Computed values

Calculations on CCo2 (No. 58) with PBEsol+DMFT yield a largest lasting moment of a d shell in the paramagnet of 0.204 μB, a largest instantaneous moment of a d shell of 1.447 μB and a mass enhancement of the quasiparticles of 1.489.
Calculations on NbIr3 (P63/mmc) with PBEsol+DMFT yield a largest lasting moment of a d shell in the paramagnet of 0.000 μB, a largest instantaneous moment of a d shell of 1.700 μB and a mass enhancement of the quasiparticles of 1.009.
With PBEsol+DMFT, we obtain for ordered NiSn1.25Ge0.75 (No. 215) (+2.4% strain along [001], no Poisson relaxation) a largest lasting moment of a d shell in the paramagnet of 0.044 μB, a largest instantaneous moment of a d shell of 0.958 μB and a mass enhancement of the quasiparticles of 1.141.
Calculations on Cu2MnNi (No. 139) with PBEsol+DMFT yield a largest lasting moment of a d shell in the paramagnet of 3.573 μB and a largest instantaneous moment of a d shell of 3.710 μB.